Computed values

Within RPBE//rev-vdW-DF2, Al(CH₃)Cl₂/NiAl(100) (Al-terminated) (remark: the same calculation in rev-vdW-DF2 missed its lab check on binding energies) is found to have a G_ads (harmonic), 10 Pa, 200 °C of -0.39 eV, a G_ads (harmonic), 10 Pa, 300 °C of -0.13 eV and a G_ads (harmonic), 10 Pa, 400 °C of 0.13 eV.